{"compound": "bare Ru(0001)", "system": "reaction [C2H3O2]* + HfCp2Me2 → Me* + [C2H3O2]Hf(C5H5)2Me* (HfCp2Me2 = bis(cyclopentadienyl)dimethylhafnium) at a full inhibitor layer of acetic acid (bound by AcOH → C2H3O2* + ½ H2; 7.6 per nm²), 1.57 nm² cell, gas at 10 Pa", "method": "transition-state theory on rev-vdW-DF2//r2SCAN+rVV10", "remark": "not checked against measurements; from a constrained structure, not a true saddle; with estimated vibrations", "Arrhenius activation energy of the reaction from the adsorbed state (250 °C) [eV]": 4.70, "log10 of the rate constant of the reaction from the adsorbed state in s⁻¹ (250 °C)": -34.7, "log10 of the reaction probability per collision (250 °C)": -49.7}
{"compound": "amorphous SiO2 with 4.1 OH per nm²", "system": "reaction O-H* + Mo(MeCp)(CO)2(NO) → O-Mo(CO)2(NO)* + MeCpH (Mo(MeCp)(CO)2(NO) = dicarbonyl(methylcyclopentadienyl)(nitrosyl)molybdenum) at a full inhibitor layer of acetic acid (bound by AcOH + OH* → C2H3O2* + H2O; 3.4 per nm²), less one molecule per cell,, 1.45 nm² cell, gas at 10 Pa", "method": "transition-state theory on rev-vdW-DF2//r2SCAN+rVV10", "remark": "not checked against measurements; a higher saddle may lie on the way; an unconfirmed saddle; one patch of a glass that a learned potential made; the slab has a lower form; with estimated vibrations", "log10 of the net rate per site in s⁻¹, ignoring competing reactions (150 °C)": -13.7, "log10 of the net rate per site in s⁻¹, ignoring competing reactions (250 °C)": -11.4, "log10 of the net rate per site in s⁻¹, ignoring competing reactions (350 °C)": -9.8}
{"compound": "amorphous HfO2 surface with 6.7 F atoms per nm²", "system": "reaction F* + Hf(MeCp)2Me(OMe) → OMe* + Hf(MeCp)2MeF (Hf(MeCp)2Me(OMe) = methoxo(methyl)bis(methylcyclopentadienyl)hafnium), 1.19 nm² cell", "method": "optB88-vdW//r2SCAN+rVV10", "remark": "not checked against measurements; one patch of a glass that a learned potential made; the slab has a lower form", "reaction energy (from the separated reactants to the adsorbed products) [eV]": -1.47, "reaction energy (from the separated reactants to the separated products) [eV]": -0.21, "desorption energy of the gaseous product [eV]": 1.26}
{"compound": "clean Cu(111) surface", "system": "reaction AlHMe2 → AlHMe* + Me* (AlHMe2 = hydridodimethylaluminium) at a full inhibitor layer of butanethiol (bound by BuSH → C4H9S* + ½ H2; 6.1 per nm²), 1.48 nm² cell, gas at 10 Pa", "method": "transition-state theory on rev-vdW-DF2//r2SCAN+rVV10", "remark": "not checked against measurements; from a constrained structure, not a true saddle; the inhibitors move aside, over an unknown barrier; the product can fall back, so it assumes a further step that takes 1 s; the top may be a constrained point on the way into the layer; with estimated vibrations", "log10 of the net rate per site in s⁻¹, ignoring competing reactions (150 °C)": -22.4, "log10 of the net rate per site in s⁻¹, ignoring competing reactions (250 °C)": -20.5, "log10 of the net rate per site in s⁻¹, ignoring competing reactions (350 °C)": -19.1}